Computed values

adsorbate-free W(110), surface W atom (bonded to H and 10 W; level with the adsorbate-free surface's top heavy atom; one of 2 alike) beside reacted SiHMe3 (split into C3H9Si (on W) and H (on W)), coverage 0.88 per nm² by r²SCAN+rVV10 (remark: other products may be lower) -> W–H bond length 2.02 Å, length of the shortest tungsten–tungsten bond 2.69 Å, longest W–W bond length 3.17 Å